gas-phase dissociative electron attachment e⁻ + Ru(NH2)(hfac)(CO)2 → Ru(hfac)(CO)2⁻ + NH2, hfac: hexafluoroacetylacetonato by r2SCAN-D4//ωB97X-D3(BJ) (remark: not checked against measurements) => thermochemical threshold energy at 0 K -0.51 eV
gas-phase dissociative ionization e⁻ + Fe(CO)3(thf) → Fe(CO)2(thf)⁺ + CO + 2 e⁻, thf: tetrahydrofuran by r2SCAN-D4//ωB97X-D3(BJ) (remark: not checked against measurements) => thermochemical threshold energy at 0 K 8.11 eV
gas-phase ion-pair formation e⁻ + V(NtBu)Br3 → VBr3⁻ + NtBu⁺ (rearranged) + e⁻ by r2SCAN-D4//ωB97X-D3(BJ) (remark: not checked against measurements; the double hybrid and the other functionals disagree) => thermochemical threshold energy at 0 K 7.30 eV
gas-phase dissociative electron attachment e⁻ + Nb(iPr)Cl4 → Nb(iPr)Cl3⁻ + Cl by r2SCAN-D4//ωB97X-D3(BJ) (remark: not checked against measurements) => thermochemical threshold energy at 0 K 1.43 eV